Computed values

According to r²SCAN+rVV10, HfTiSn2 [P4/mmm] has a calculated band gap of 0.00 eV.
According to HISS, W2NiSi [P4/mmm] has a calculated band gap of 0.00 eV.
According to HSE06 hybrid DFT, chalcopyrite LiInTe2 (ε_biax = +2.4% in the (110) plane) has a calculated band gap of 2.10 eV. In experiments on unstrained LiInTe2 (chalcopyrite, I-42d), the band gap is 1.46 eV.
According to r²SCANh, RuNO2F6 [Cmmm] (pressurized to 4.5 GPa) has a calculated band gap of 3.04 eV.
According to HISS, AuIn3As2Te2 [P-4m2] (pressurized to 6 GPa) has a calculated band gap of 0.60 eV.
According to evGW@r²SCAN, hexagonal CrSi2 (pressurized to 5 GPa) has a calculated band gap of 0.55 eV. In the lab, CrSi2 (C40, P6222) at ambient pressure shows a band gap of 0.35 eV (thermal gap, resistivity and Hall effect).
According to r2SCAN meta-GGA, RbCu3SSe [P3m1] (at the lattice parameters of CsCu3SSe) has a calculated band gap of 1.66 eV.
According to DFT-LDA, Cu2AgAu [P2/m] (at the lattice parameters of Pd2AgAu) has a calculated band gap of 0.00 eV.
At the DFT (PBEsol) level, WRh4 [I4/m] (on the lattice of CrRh4) shows a calculated band gap of 0.00 eV.
According to HSE12s, In4PSb3 [R3m] has a calculated band gap of 0.00 eV.
At the HSE06 hybrid DFT level, HfTa2V3C6 [P4mm] shows a calculated band gap of 0.00 eV.
According to DFT-LDA, SiGe [P4322] (+2.4% uniaxial strain along [001]) has a calculated band gap of 0.34 eV. Measurements on Si0.5Ge0.5 (alloy, amorphous) find an optical gap of 1.45 eV (film, hydrogenated a-Si,Ge:H, about 50 at.% Ge, glow discharge, Tauc plot).
According to LAK, IrGa [P6_3/mmc] has a calculated band gap of 0.00 eV.
At the MGGAC level, MgY2F8 [C2/m] (under uniaxial strain of +3% in the [010] direction, other dimensions fixed) shows a calculated band gap of 8.46 eV.
At the HISS level, TiCoAl [I4mm] (under uniaxial strain of -1.5% in the [001] direction, other dimensions fixed) shows a calculated band gap of 0.00 eV.
At the HSE06 hybrid DFT level, diamond (C) (+1.2% uniaxial deformation along [111]) shows a calculated band gap of 5.34 eV. As measured, unstrained C (diamond, Fd-3m) has a band gap of 5.45 eV.